Computed values

compound; space group; functional; energy relative to the composition-weighted average of IF3 and ClF3 in their Cmc21 forms [meV/atom]
IClF6; Cm; rev-vdW-DF2; 5.077